Ba2SrCl6 (P-62m)
functional: PBE0-1/3+SOC
cell volume per atom: 27.8 Å3/atom